Simulation summary

Within rev-vdW-DF2//r²SCAN+rVV10, the reaction O-H* + Ru(dmbd)(CO)3 → O-Ru(CO)3(dmbd·H)* (Ru(dmbd)(CO)3 = tricarbonyl(2,3-dimethylbutadiene)ruthenium) at a full inhibitor layer of (dimethylamino)trimethylsilane (bound by SiMe3(NMe2) + H* → SiC3H9* + C2H7N; 0.7 per nm²) on methyl-terminated amorphous SiO2 with residual OH (2.8 Si-CH3 and 1.4 OH per nm²), a model of SiOCH (1.45 nm² cell) (remark: not checked against measurements; one patch of a glass that a learned potential made; the slab may have a lower form) is found to have a reaction energy before product desorption, relative to the separated reactants of 0.29 eV.